DFT results

When monoclinic Be3SeS2 in C2/m, monoclinic is calculated with HSE06+D3, the K_0 is 35 GPa.
When the (010) surface of NiWO4 in P2/c (16.9 Å film) is calculated with HSE (remark: not the ground state), the net magnetization is 0.3 μB per atom.
We ran r²SCAN on a neutral P-on-Pd antisite (PPd) in rhombohedral Ba8Pd3P in R-3m, rhombohedral (24-atom cell) and found that its mean outward displacement of first-shell atoms from the defect site is -0.023 Å and its maximum host-atom displacement is 0.066 Å.
When hexagonal Ag5Al in P-62m, hexagonal is calculated with WC, the electronic DOS in a window of about ±0.2 eV centered on the Fermi energy is 0.282 states/eV per atom.